First-principles data

Sc3InSe6 in C2/m by r²SCAN+rVV10 → ΔH_f -1.62 eV per atom
Ag₃ScGeO₅ in P2₁/c, No. 14 by r2SCAN → ΔH_f -1.51 eV per atom
CaYCo₂C₂ in P4̄m2, No. 115 by r2SCAN → ΔH_f -0.15 eV per atom
Fe₃Al₈ in Cmcm, No. 63 by r2SCAN → ΔH_f -0.21 eV per atom
Ti₃Cu₃Sb₄ in P3m1, No. 156 by r²SCAN+rVV10 → ΔH_f -0.32 eV per atom
Ca₃LaGaSb₄ in P1̄, No. 2 by r2SCAN → ΔH_f -1.09 eV per atom
luzonite-type InGa₃P₄ in P4̄3m, No. 215 by r2SCAN → ΔH_f -0.46 eV per atom
BeW2CN2 in R3m by r2SCAN → ΔH_f -0.64 eV per atom
InAlSn₃N₄ in P3m1, No. 156 by r²SCAN+rVV10 → ΔH_f -0.34 eV per atom
Co₂FeRuS₅ in C2/m, No. 12 by r²SCAN+rVV10 → ΔH_f -0.30 eV per atom
CuCoScF₇ in P1̄, No. 2 by r²SCAN+U → ΔH_f -2.95 eV per atom
Sb₄As₂Te₃ in P3m1, No. 156 by r²SCAN+rVV10 → ΔH_f -0.04 eV per atom